We ran r2SCAN on monoclinic Cs₄IrO₄ [C2/m, no. 12] and found that its largest local magnetic moment (spin contribution) is 1.357 Bohr magnetons.
We ran HSE06 on tetragonal rutile vanadium dioxide and found that its largest local magnetic moment (spin contribution) is 1.028 Bohr magnetons.
We ran PBEsol+U+SOC on perovskite O₃RhSm and found that its largest local magnetic moment (spin contribution) is 4.875 Bohr magnetons and its highest atom-resolved orbital moment m_L in absolute value is 2.673 Bohr magnetons.
We ran rVV10 on CrGaSe3 [P-1] and found that its largest local magnetic moment (spin contribution) is 2.925 Bohr magnetons.
When Sn substituting for V in Sr3V2O8 [R-3m] (12.5% Sn) is calculated with sX-LDA (remark: doubtful: the cell's symmetry or starting geometry may have kept it from a lower structure), the largest local magnetic moment (spin contribution) is 0.802 Bohr magnetons.
When a Ga dopant on a Si site (Ga_Si) in monoclinic barium thiosilicate [P2₁/m, no. 11] (substitution level 1/4) is calculated with r²SCAN+D4, the largest local magnetic moment (spin contribution) is 0.281 Bohr magnetons.
We ran HSE06 on rinneite Cl₆FeK₃Na and found that its largest local magnetic moment (spin contribution) is 3.664 Bohr magnetons.
When the (100) tetragonal CrO₄Sn surface [I4̄m2, no. 119] (film thickness 5.7 Å) is calculated with HISS, the largest local magnetic moment (spin contribution) is 2.217 Bohr magnetons.
We ran PBEsol on cubic F₆KMnRb [F4̄3m, no. 216] and found that its largest local magnetic moment (spin contribution) is 2.488 Bohr magnetons.
We ran r2SCAN on a Sb dopant on a Pb site (Sb_Pb) in triclinic F₁₀HPPb₂ [P1̄, no. 2] (substitution level 1/4) (remark: doubtful: differences from other cells or methods may come from unequal k-meshes, smearings or other settings) and found that its largest local magnetic moment (spin contribution) is 0.195 Bohr magnetons.
When the (11-20) surface of RbMgCrBr6 [P312] (6.6 Å film) is calculated with HISS, the largest local magnetic moment (spin contribution) is 2.970 Bohr magnetons.
When Ir substituting for V (site 1 of 2) in monoclinic InVO4 [C2/m] (1 in 4) is calculated with HISS (remark: doubtful: the result may have an error that comes from the set-up or the analysis), the largest local magnetic moment (spin contribution) is 0.873 Bohr magnetons.
When a neutral vacancy on the Ca sublattice (V_Ca) in double perovskite CaF₆He₂Zr (simulation box of 40 atoms) is calculated with r2SCAN (remark: doubtful: the cell's symmetry or starting geometry may have kept it from a lower structure), the largest local magnetic moment (spin contribution) is 0.283 Bohr magnetons.
When a neutral Al vacancy in HfCrRuAl [F-43m] (32-atom cell) is calculated with LDA, the largest local magnetic moment (spin contribution) is 2.796 Bohr magnetons.
When the (0001) rhombohedral CoMgO₃ surface [R3̄, no. 148] (film thickness 4.5 Å) is calculated with HSE06, the largest local magnetic moment (spin contribution) is 1.018 Bohr magnetons.
When CsGdTe4 [P4/nbm] is calculated with HLE17, the largest local magnetic moment (spin contribution) is 6.502 Bohr magnetons.
We ran PBEsol on triclinic F₂MgMnO₈P₂V [P1̄, no. 2] and found that its largest local magnetic moment (spin contribution) is 3.836 Bohr magnetons.
When CePt2 [Fd-3m] is calculated with r2SCAN (remark: doubtful: the cells may be in different spin or electronic states, so their differences needn't come from the stated change), the largest local magnetic moment (spin contribution) is 0.760 Bohr magnetons.
When monoclinic F₅LaMn [C2/c, no. 15] is calculated with mBEEF (remark: not the ground state), the largest local magnetic moment (spin contribution) is 4.650 Bohr magnetons.
When monoclinic CoCrCu₂O₄ [C2/m, no. 12] is calculated with PBEsol, the largest local magnetic moment (spin contribution) is 2.346 Bohr magnetons.
When monoclinic IrK₂O₄ [C2/m, no. 12] is calculated with HSE06, the largest local magnetic moment (spin contribution) is 0.434 Bohr magnetons.
We ran PBEsol on a neutral vacancy on the F sublattice (V_F) (site 1 of 2) in post-perovskite sodium zinc fluoride (simulation box of 30 atoms) and found that its largest local magnetic moment (spin contribution) is 0.106 Bohr magnetons.
When the (10-10) surface of NiPbF6 [R-3] (6.0 Å film) is calculated with PBEsol, the largest local magnetic moment (spin contribution) is 1.659 Bohr magnetons.
We ran PBEsol+SOC on an ultrathin sheet of triclinic AuCoF₆ [P1̄, no. 2] (1L) and found that its largest local magnetic moment (spin contribution) is 2.948 Bohr magnetons and its highest atom-resolved orbital moment m_L in absolute value is 0.097 Bohr magnetons.
When Eu2SiS4 [P21/m] is calculated with r2SCAN, the largest local magnetic moment (spin contribution) is 6.925 Bohr magnetons.
When tetragonal AuCHf₂V [P4/mmm, no. 123] is calculated with PBEsol (remark: doubtful: two programs disagree under PBEsol), the largest local magnetic moment (spin contribution) is 0.891 Bohr magnetons.
When the (010) surface of Na3SbCo2O6 [C2/m] (4.5 Å film) is calculated with HISS, the largest local magnetic moment (spin contribution) is 2.586 Bohr magnetons.
We ran MVS on triclinic CaCrO₇P₂ [P1̄, no. 2] (remark: not the ground state) and found that its largest local magnetic moment (spin contribution) is 3.749 Bohr magnetons.
When a Cu dopant on a Ni site (Cu_Ni) in orthorhombic CaNi₂O₅ [Cmcm, no. 63] (x_Cu = 25%) is calculated with HSE06 (remark: not the ground state), the largest local magnetic moment (spin contribution) is 1.439 Bohr magnetons.
We ran r²SCAN+D3(BJ) on Ti3MoS4Se2Te2 [Cm] and found that its largest local magnetic moment (spin contribution) is 0.979 Bohr magnetons and its mixing energy relative to Mo₂S₂SeTe and Ti₂S₂SeTe in the Pm structure is 33.23 meV/atom.
When Br substituting for Se in RbNa2TaSe4 [I-42m] (1 in 16) is calculated with MVS, the largest local magnetic moment (spin contribution) is 0.635 Bohr magnetons.
We ran mTASK on trigonal Cr₂MnO₈ [P3̄, no. 147] and found that its largest local magnetic moment (spin contribution) is 3.049 Bohr magnetons.